a shorted capacitor of polar (Pca21) Hf0.5Zr0.5O2 (001) between W(110) electrodes, 8 cation planes thick, ordered alloy, bcc W strained to fit the film, abrupt single-domain model, polarization counted from cubic fluorite, with 1 O added for each outermost cation at its top interface, at the bottom electrode / RPBE on r2SCAN+rVV10 geometries (remark: the same calculation in r2SCAN+rVV10 missed its lab check; includes any change in the interface's bonding) / change in the electron barrier on polarization switching (pointing away from the electrode minus toward it) -0.53 eV
Ru/o-HfO2/Ru stack in short circuit ((111)-oriented Pca2_1 film, (0001)-oriented metal), 6 cation planes thick, hcp Ru strained to fit the film, abrupt single-domain model, polarization counted from cubic fluorite, with 1/2 F added for each outermost cation at its top interface, at the bottom electrode / r2SCAN+rVV10 (remark: this method missed its lab check; includes any change in the interface's bonding) / change in the electron barrier on polarization switching (pointing away from the electrode minus toward it) -0.18 eV / effective screening length -0.025 Å
shorted FeCAP made of (001)-oriented Pca21 HfO2 and (111)-oriented, titanium-terminated TiN electrodes, 8 cation planes thick, rock-salt TiN strained to fit the film, abrupt single-domain model, polarization counted from cubic fluorite, with 1/2 F added for each outermost cation at its top interface, at the bottom electrode / PBEsol with a finer k-mesh on r2SCAN+rVV10 geometries (remark: the same calculation in r2SCAN+rVV10 missed its lab check; includes any change in the interface's bonding) / change in the electron barrier on polarization switching (pointing away from the electrode minus toward it) -0.20 eV
shorted FeCAP made of (001)-oriented Pca21 Hf0.5Zr0.5O2 and (111)-oriented, titanium-terminated TiN electrodes, 8 cation planes thick, ordered alloy, rock-salt TiN strained to fit the film, abrupt single-domain model, polarization counted from cubic fluorite, with 1/2 O removed for each outermost cation at its top interface, at the bottom electrode / LDA on r2SCAN+rVV10 geometries (remark: the same calculation in r2SCAN+rVV10 missed its lab check; includes any change in the interface's bonding) / change in the electron barrier on polarization switching (pointing away from the electrode minus toward it) 0.49 eV
(0001)-oriented wurtzite Al0.67Sc0.33N between shorted (110)-oriented molybdenum electrodes, 8 cation planes thick, ordered alloy with zigzag chains of the rarer cation, bcc Mo strained to fit the film, single domain, with Mg in place of all the outermost cations at its top interface, at the bottom electrode / RPBE on r2SCAN+rVV10 geometries (remark: the same calculation in r2SCAN+rVV10 missed its lab check; an interface reacted; includes any change in the interface's bonding) / change in the electron barrier on polarization switching (pointing away from the electrode minus toward it) -0.48 eV